* Ga₄Al₄P₃N₅ [I-42m]: LDA enthalpy of mixing ΔH_mix from the P-4m2 end members GaAlP₂ and GaAlN₂ 200.6 meV/atom